B2 PdBe in Pm-3m by DFT-r2SCAN → E<sub>form</sub> -0.58 eV atom⁻¹